formula	case	theory	distance from the Re atom to its nearest neighbour, P (charge +2) [Å]	displacement of the Re atom from the lattice site (charge +2) [Å]	distance from the Re atom to its nearest neighbour, P (charge +1) [Å]	displacement of the Re atom from the lattice site (charge +1) [Å]	distance from the Re atom to its nearest neighbour, P (charge 0) [Å]	displacement of the Re atom from the lattice site (charge 0) [Å]
zinc-blende aluminum phosphide	Al-site Re	DFT-r2SCAN	2.32	0.04	2.33	0.03	2.32	0.01